Computed values

| Formula | Space group | Functional | Result |
|---|---|---|---|
| CaCu3Ga2O12Ru2 | Pn-3, no. 201 | r²SCAN | CBM effective mass 1.90 m_e |
| BiLi2Na | Fm-3m, no. 225 | r2SCAN shifted to the HSE06 gap | linear absorption coefficient (direct transitions, 589 nm) 9.5 per μm; theoretical maximum power conversion efficiency of a 0.5 μm thick solar cell from direct absorption 20.9 % |
| Ge3Ir4Sr2Zr | P-4m2, no. 115 | r²SCAN | shear modulus G 56.3 GPa; modulus of elasticity 147 GPa; Poisson's ratio ν 0.31; density 10.6 g/cc; incompressibility K 129 GPa; Ranganathan–Ostoja-Starzewski anisotropy index 0.17 |
| AsBePSn | Cc, no. 9 | r²SCAN | stiffness matrix element C44 61.9 GPa; stiffness matrix element C55 62.1 GPa; stiffness matrix element C66 36.4 GPa; stiffness matrix element C15 -0.8 GPa; stiffness matrix element C25 0.8 GPa; stiffness matrix element C35 -0.3 GPa |
| Br5CaInZn | C2/c, no. 15 | r2SCAN+rVV10 | volume 32.7 Å3/atom |
| Hf6PdSb2 | P-62m, no. 189 | r²SCAN | lightness in the CIE L*a*b* color space 77; CIELAB a* (+ red, − green) 0.00; yellowness (b*) 3; C* 3 |
| CaCuGa2Ni | I-4m2, no. 119 | r²SCAN | average atomic basin volume of calcium from Bader analysis 13.8 Å^3; average atomic basin volume of nickel from Bader analysis 16.9 Å^3; average atomic basin volume of copper from Bader analysis 16.5 Å^3; average atomic basin volume of gallium from Bader analysis 19.3 Å^3 |
| CdF6Th | Fm-3m, no. 225 | r2SCAN shifted to the HSE06 gap | refractive index n (λ → ∞) 1.40; electronic part of the relative permittivity (ε_el) 1.95; index of refraction at 589 nm 1.40; Abbe coefficient 78; direct absorption edge (α = 1 μm⁻¹) 8.24 eV; calculated excess of the optical onset over the energy gap 0.76 eV |
| CuGe2Hf | P4/nmm, no. 129 | r²SCAN | ε_1 at 633 nm 3.3; dielectric loss factor ε″ at 633 nm wavelength 22 |
| Ba2GeS10Sb4 | P42/mbc, no. 135 | HSE | calculated minimum direct band gap 1.85 eV; calculated fundamental gap including spin–orbit effects 1.84 eV; calculated smallest same-k valence-to-conduction gap with SOC 1.84 eV |
| AlLa2Te | Cmcm, no. 63 | r2SCAN+rVV10 | normalized volume derivative of the magnetic moment, (V/M)(dM/dV) -1.75; incompressibility K 54.7 GPa |
| ThVB4 | Cmmm | r²SCAN | modulus of the vanadium nuclear quadrupole coupling e²Qq/h 1.96 MHz; highest-frequency V NQR line 0.419 MHz |
| BiHfSe | P3m1, no. 156 | r2SCAN+rVV10 | bandwidth of hyperbolic dispersion 0.39 eV; mean imaginary dielectric constant ε₂ due to interband transitions at wavelengths of 800 to 2500 nm 20 |
| Co3Cu2Ga8 | Cmmm, no. 65 | r²SCAN | volume 14.1 Å3/atom |
| As2MgPd6 | C2/m, no. 12 | r²SCAN | reflectivity at 450 nm 49 %; reflectivity at 550 nm 56 %; reflectivity at 633 nm 60 %; reflectivity at 650 nm 61 % |
| Ag2W2O7 | C2/m | r2SCAN shifted to the HSE06 gap | direct absorption edge (α = 1 μm⁻¹) 3.38 eV; calculated excess of the optical onset over the energy gap 0.16 eV; direct absorption edge (α = 10 μm⁻¹) 3.60 eV; linear absorption coefficient (direct transitions, 589 nm) 0.00 per μm; theoretical maximum power conversion efficiency of a 0.5 μm thick solar cell from direct absorption 1.7 % |